When the [Ni(C6H18N4)(H2O)2]²⁺ complex in water (octahedral, triplet, ligand bound by 4 amine N; ligand, in any protonation state: triethylenetetramine) is calculated with B3LYP-D4/C-PCM with 12 explicit outer waters, the mean bond length from Ni to the ligand's amine N is 2.116 Å, the mean bond length from Ni to water is 2.159 Å, the number of hydrogen bonds donated to the outer waters is 6 and the number of hydrogen bonds accepted from the outer waters is 2.